Computed values

r²SCAN gives F at the O position in Ti2N2O (Cmc2_1, #36) (sublattice concentration 1/6) an a-axis lattice constant of 10.07 angstrom, a cell length b of 6.068 angstrom, a unit-cell parameter c of 5.435 angstrom, a ⟨dNN⟩ (dopant site, 2-fold coordination) of 1.949 angstrom and a volume change per atom of 1.154 %. GGA-PBEsol predicts that Si substituting for P in Ca3P2O8 (R-3m) (25% Si) has an a-axis lattice constant of 5.272 angstrom, a unit-cell parameter c of 18.61 angstrom, a ⟨dNN⟩ (dopant site, 4-fold coordination) of 1.631 angstrom and a volume change per atom of 1.488 %.